Crystal  Symmetry  System  Method  Result
Mn3NP  Cmcm, No. 63  alternating spin-up and spin-down (100) planes  HSE06  electronic density of states near the Fermi level (within about 0.4 eV) 0.181 states/eV per atom; largest local spin magnetic moment μ_spin 4.111 μ_B; E − E_FM (FM-initialized reference) -350.9 meV per Mn atom
Mn2RhSe4  C2/m, No. 12  ↑↑↓ spin order  r²SCAN  electronic density of states near the Fermi level (within about 0.4 eV) 0.417 states/eV per atom; spin polarisation of the electronic states near the Fermi level 21.34 %; largest local spin magnetic moment μ_spin 4.077 μ_B
Sn5Si4C3  Pm  on the lattice of Ge5Si4C3  r²SCAN  electronic density of states near the Fermi level (within about 0.4 eV) 0.123 states/eV per atom
LaFeO3  R-3c  spins 90° spiral  WC  electronic density of states near the Fermi level (within about 0.4 eV) 0.560 states/eV per atom; total energy with respect to the ferromagnetically initialised state 91.58 meV per Fe atom
Ag3AlS4  Pc  -  PBEsol  electronic density of states near the Fermi level (within about 0.4 eV) 0.556 states/eV per atom; energy relative to the ordered I-42m structure 5.042 meV per atom
AlLuPd  Pnma, No. 62  uniaxial strain ∥ [001]: -1.5%  r2SCAN+SOC  electronic density of states near the Fermi level (within about 0.4 eV) 0.430 states/eV per atom
FeO6PbTe  P-31m, No. 162  -  LDA  electronic density of states near the Fermi level (within about 0.4 eV) 0.334 states/eV per atom; spin polarisation of the electronic states near the Fermi level -63.76 %; largest local spin magnetic moment μ_spin 1.767 μ_B
Sc3Sb2Te  C2/m  C2/m order  LAK  electronic density of states near the Fermi level (within about 0.4 eV) 0.429 states/eV per atom
V3Cr4  R-3  +1% uniaxial strain along [0001], other dimensions held  PBEsol  electronic density of states near the Fermi level (within about 0.4 eV) 0.872 states/eV per atom; energy relative to the unstrained structure 1.058 meV per atom; uniaxial normal stress (compression negative) 3.089 GPa
O7Y5  C2/m, No. 12  uniaxial strain ∥ [010]: +1.5%  PBEsol  electronic density of states near the Fermi level (within about 0.4 eV) 0.141 states/eV per atom; energy relative to the unstrained structure 2.273 meV per atom; uniaxial normal stress (compression negative) 3.657 GPa
Ca3GaZn2  P-3m1, No. 164  -  OFR2  electronic density of states near the Fermi level (within about 0.4 eV) 0.563 states/eV per atom
PdRu6Sn4  P3m1  at 9 GPa  vdW-DF2  electronic density of states near the Fermi level (within about 0.4 eV) 1.035 states/eV per atom; spin polarisation of the electronic states near the Fermi level -10.49 %; largest local spin magnetic moment μ_spin 1.000 μ_B